{"formula": "HCHO adsorbed on the bare (0001) facet of Co", "case": "associative (non-dissociative) adsorption at 1.19 nm⁻²", "xc": "RPBE", "shortest C(adsorbate)-Co(surface) bond length [Å]": 1.99}
{"formula": "SiI₂OC(CH₃)(CHC(CH₃)(O)) adsorbed at the Co/Si-terminated (100) face of CoSi", "xc": "rev-vdW-DF2", "remark": "an adsorbate has partly split; some starts fell apart, so it may be short-lived", "shortest adsorbate-to-substrate C–Co bond distance [Å]": 2.10, "shortest adsorbate-to-substrate O–Si bond distance [Å]": 1.72, "shortest adsorbate-to-substrate Si–Co bond distance [Å]": 2.19, "shortest adsorbate-to-substrate I–Co bond distance [Å]": 2.63, "shortest adsorbate-to-substrate I–Si bond distance [Å]": 3.08, "longest intra-adsorbate C-C bond length [Å]": 1.50}
{"formula": "CH₃CCHC(CH₂)O on the Al/Co-terminated (110) surface of CoAl", "xc": "rev-vdW-DF2", "shortest adsorbate-to-substrate C–Co bond distance [Å]": 1.98, "shortest adsorbate-to-substrate C–Al bond distance [Å]": 2.28, "shortest adsorbate-to-substrate O–Al bond distance [Å]": 1.85, "shortest adsorbate-to-substrate O–Co bond distance [Å]": 2.10, "longest intra-adsorbate C-C bond length [Å]": 1.52, "d(C–O) in the adsorbate [Å]": 1.42}